Hf1 Mo1 Se2 Te2 (space group P3m1) | DFT-r2SCAN (remark: doubtful: it includes the strain energy of another functional's geometry) | formation enthalpy -0.71 eV atom⁻¹
TaV2C2 (space group R-3m) | r2SCAN-L | formation enthalpy -0.59 eV atom⁻¹
Rh5 W3 (space group Amm2) | DFT-r2SCAN | formation enthalpy -0.19 eV atom⁻¹
γ-Nb₄N₃ | MS2 (remark: doubtful: it includes the strain energy of another functional's geometry) | formation enthalpy -1.09 eV atom⁻¹